compound	theory	Ta-N distance in the transition state (breaking bond) [Å]	magnitude of the transition state's imaginary frequency (rigid slab) [cm-1]	net Bader charge on the adsorbate in the transition state [e]	zero-point correction to the forward barrier [eV]
the reaction Ta(CH3NCH2)(N(CH3)2)4* → Ta(N(CH3)2)4* + CH3NCH2* on N-terminated ε-TaN(10-11)	rev-vdW-DF2	3.26	38	-0.53	-0.03